Task: estimate the r²SCAN result for Y2AuMg in Fm-3m.
Answer: lowest optical phonon at the zone centre (negative if imaginary) 49.65 cm⁻¹

Q: What does PET-OMat-S (machine-learned potential) give for Co6TaTi in Fm-3m?
A: The lowest optical phonon at the zone centre (negative if imaginary) is 102.2 cm⁻¹.

Task: estimate the vdW-DF3-opt1 result for YAgCuPb in F-43m.
Answer: lowest optical phonon at the zone centre (negative if imaginary) 94.04 cm⁻¹

Q: What does SevenNet-l3i5 (machine-learned potential) give for Cu15Pt in P-6m2?
A: The lowest optical phonon at the zone centre (negative if imaginary) is 63.03 cm⁻¹.

Q: What does r²SCAN give for sodium hexafluorohafnate (Na2HfF6) in Immm?
A: The lowest optical phonon at the zone centre (negative if imaginary) is 36.49 cm⁻¹.

Q: What does PET-OMat-S (machine-learned potential) give for In5N3As2 in R3m?
A: The lowest optical phonon at the zone centre (negative if imaginary) is 32.73 cm⁻¹.

Q: What does r²SCAN+D3(BJ) give for C18H18Br2N2O2 in P-1?
A: The lowest optical phonon at the zone centre (negative if imaginary) is 35.16 cm⁻¹.

Q: What does PET-OMat-S (machine-learned potential) give for Ni2Mn3Y in P6/mmm (remark: not the ground state)?
A: The lowest optical phonon at the zone centre (negative if imaginary) is 111.8 cm⁻¹.